Computed values

1. La5ScIn2N2 [I4/mmm]: r²SCAN+SOC ΔH_f -1.04 eV per atom
2. YAlO2S [P4mm, #99]: DFT (LDA) (remark: doubtful) harmonic average of the effective mass of holes over crystal directions 0.757 m_e